DFT results

| compound | space group | system | functional | remark | energy of formation [eV] |
|---|---|---|---|---|---|
| Nb4AsP3 | Pm | neutral P vacancy (site 1 of 6), 32-atom cell, from the pure elements | r2SCAN+D3(BJ) | - | 4.61 |
| SrIr2GaSn | P4/nmm | neutral C interstitial, 30-atom cell, from the pure elements | DFT (PBEsol) | - | 1.98 |
| tetragonal Mo<sub>2</sub>NbO<sub>10</sub>V | P4mm, #99 | neutral molybdenum vacancy (Vac<sub>Mo</sub>), relative to the pure elements, supercell of 28 atoms | DFT (PBEsol) | - | 8.22 |
| hexagonal LaSc<sub>6</sub>Y | P-6m2, #187 | neutral scandium vacancy (V<sub>Sc</sub>) (site 2 of 2), relative to the pure elements, supercell of 24 atoms | HSE06 hybrid DFT | doubtful: it includes the strain energy of another functional's geometry | 1.34 |
| hexagonal Cr<sub>2</sub>NRh | P-6m2, #187 | neutral rhodium vacancy (V<sub>Rh</sub>), relative to the pure elements, supercell of 36 atoms | DFT-LDA | doubtful: it includes the strain energy of another functional's geometry | 3.63 |
| Y2Pd3RhGe4 | P-4m2 | neutral Pd-on-Ge antisite (site 2 of 3), 40-atom cell, from the pure elements | r2SCAN meta-GGA | - | -0.31 |
| tetragonal Nb<sub>2</sub>Rh<sub>9</sub>Zn | P4/mmm, #123 | neutral rhodium vacancy (V<sub>Rh</sub>) (site 1 of 4), relative to the pure elements, supercell of 48 atoms | N12 | doubtful: it includes the strain energy of another functional's geometry | 2.33 |
| tetragonal O<sub>5</sub>PbSr<sub>4</sub> | I4, #79 | neutral oxygen vacancy (V<sub>O</sub>) (5-fold site), relative to the pure elements, supercell of 40 atoms | r2SCAN meta-GGA | - | 4.57 |
| monoclinic As<sub>3</sub>In<sub>4</sub>N | P2<sub>1</sub>, #4 | neutral indium vacancy (V<sub>In</sub>) (site 2 of 4), relative to the pure elements, supercell of 32 atoms | SCAN+rVV10 | doubtful: it includes the strain energy of another functional's geometry | 2.02 |
| ZrMo2Se4Te2 | - | neutral Mo vacancy (next to 5 Se and 1 Te) in a sheet, 27-atom cell, from the pure elements | r2SCAN meta-GGA | doubtful: it includes the strain energy of another functional's geometry | 4.39 |
| orthorhombic CoPtRuV | Pmmm, #47 | neutral antisite ruthenium on the vanadium sublattice (Ru<sub>V</sub>), relative to the pure elements, supercell of 32 atoms | HSE06 hybrid DFT | doubtful: it includes the strain energy of another functional's geometry | 2.64 |
| tetragonal Ag<sub>2</sub>Pd<sub>9</sub>Pt | P4/mmm, #123 | neutral silver vacancy (V<sub>Ag</sub>), relative to the pure elements, supercell of 24 atoms | HSE06 hybrid DFT | doubtful: it includes the strain energy of another functional's geometry | 1.57 |
| monoclinic Au<sub>3</sub>CuPd<sub>2</sub> | C2/m, #12 | neutral antisite gold on the copper sublattice (Au<sub>Cu</sub>), relative to the pure elements, supercell of 36 atoms | r2SCAN meta-GGA | - | 0.22 |
| rhombohedral Al<sub>5</sub>GaSb<sub>6</sub> | R3, #146 | neutral antisite gallium on the aluminum sublattice (Ga<sub>Al</sub>) (site 2 of 3), relative to the pure elements, supercell of 48 atoms | r2SCAN meta-GGA | - | 0.10 |
| tetragonal CaFe<sub>2</sub>Si<sub>2</sub> | I4/mmm, #139 | neutral iron vacancy (V<sub>Fe</sub>), relative to the pure elements, supercell of 25 atoms | MACE-MPA-0 (machine-learned potential) | - | 1.23 |
| Ru2Ni3CuAl6 | P4mm | neutral Ru vacancy (site 1 of 2), 48-atom cell, from the pure elements | DFT (PBEsol) | doubtful | 1.40 |
| tetragonal CaCu<sub>4</sub>Mg<sub>2</sub> | I4/mmm, #139 | neutral calcium vacancy (V<sub>Ca</sub>), relative to the pure elements, supercell of 28 atoms | AM05 | doubtful: it includes the strain energy of another functional's geometry | 3.45 |
| tetragonal FePtRh<sub>2</sub> | P4/mmm, #123 | neutral antisite iron on the platinum sublattice (Fe<sub>Pt</sub>), relative to the pure elements, supercell of 32 atoms | HSE06 hybrid DFT | doubtful: it includes the strain energy of another functional's geometry | 0.44 |
| trigonal HfSe<sub>5</sub>Te<sub>5</sub>Ti<sub>4</sub> | P3m1, #156 | neutral selenium vacancy (V<sub>Se</sub>) (site 1 of 5), relative to the pure elements, supercell of 45 atoms | r2SCAN+D3(BJ) | - | 3.00 |
| tetragonal Ga<sub>4</sub>N<sub>3</sub>P | I-42m, #121 | neutral antisite phosphorus on the nitrogen sublattice (P<sub>N</sub>) (site 2 of 2), relative to the pure elements, supercell of 32 atoms | HSE06 hybrid DFT | doubtful: it includes the strain energy of another functional's geometry | 1.60 |
| monoclinic Sb<sub>6</sub>Y<sub>5</sub>Zr | C2/m, #12 | neutral antisite zirconium on the yttrium sublattice (Zr<sub>Y</sub>) (site 2 of 3), relative to the pure elements, supercell of 36 atoms | DFT-LDA | doubtful: it includes the strain energy of another functional's geometry | 1.66 |
| monoclinic InN<sub>4</sub>ScY<sub>2</sub> | C2/m, #12 | neutral yttrium vacancy (V<sub>Y</sub>) (site 1 of 2), relative to the pure elements, supercell of 32 atoms | HSE06 hybrid DFT | doubtful: it includes the strain energy of another functional's geometry | 10.59 |
| orthorhombic AlCa<sub>5</sub>Ga<sub>2</sub> | Fmmm, #69 | neutral calcium vacancy (V<sub>Ca</sub>) (8-fold site), relative to the pure elements, supercell of 32 atoms | rev-vdW-DF2 | doubtful: it includes the strain energy of another functional's geometry | 2.14 |
| InAlSb2 | P-4m2 | neutral In vacancy, 32-atom cell, from the pure elements | DFT-LDA | doubtful: it includes the strain energy of another functional's geometry | 2.52 |